Simulation summary

the gas-phase reaction ScFCl2 → ScCl2 + F
functional: a collision-limit estimate on PBE0-D3(BJ)
remark: not checked against measurements
log10 of an upper bound on the high-pressure rate constant in s⁻¹ (200 °C): -53.3
log10 of an upper bound on the high-pressure rate constant in s⁻¹ (300 °C): -41.1
log10 of an upper bound on the high-pressure rate constant in s⁻¹ (400 °C): -32.5

SiH₃SiH₂/C54-TiSi₂(111) (Si termination, Cl precoverage 10.3 nm⁻²), 1.36 nm² cell
functional: r2SCAN+rVV10//rev-vdW-DF2
remark: the same calculation in rev-vdW-DF2 missed its lab check on clean surfaces; the surface itself rearranges; the layer rearranges into a higher form than its reference, and a lower one may exist; the layer has a lower arrangement that the search missed; may include a further rebuilding of the surface
formation energy (against SiH4(g) and H2(g)): -0.21 eV
change in adsorption energy from the clean surface (positive if weaker): 0.32 eV

gaseous Ir(EtCp)2⁻, singlet, anion of: bis(ethylcyclopentadienyl)iridium
functional: ωB97X-D3(BJ)
zero-point energy: 7.592 eV

single Ru atom on free-standing monolayer 1H-MoS₂ with a single Mo vacancy
functional: HSE06+rVV10 on r2SCAN+rVV10 geometries
remark: not checked against measurements; a trap on the path costs more to leave; leaving the opening costs more
barrier to pass through the sheet from where it lands: 0.26 eV